## orthorhombic LiFeF4 (lithium iron fluoride) [Cmmm]
r²SCAN results
mean atomic volume: 11 Å³ per atom